| formula | case | functional | remark | E_ads (negative for stable adsorption) [eV] |
|---|---|---|---|---|
| SiH4 adsorbed on hydroxylated hexagonal La2O3(0001), with 10.0 OH per nm² | coverage 0.83 per nm², intact | ωB97M-V//r²SCAN+rVV10 | not checked against measurements; one of several forms of this termination; the surface is metastable, as it has a lower form | -0.38 |